Computed values

rhombohedral Ga4C3 (R-3m, #166) | SCAN (remark: doubtful: it includes the strain energy of another functional's geometry) | enthalpy of formation 0.50 eV per atom
rhombohedral KInCl3 (R3, #146) | r2SCAN+D3(BJ) (remark: doubtful: it includes the strain energy of another functional's geometry) | enthalpy of formation -1.69 eV per atom
tetragonal CrRu2Ni9 (P4/mmm, #123) | DFT-r2SCAN | enthalpy of formation 0.08 eV per atom
orthorhombic Nb2WTiO8 (Cmmm, #65) | DFT-r2SCAN | enthalpy of formation -2.69 eV per atom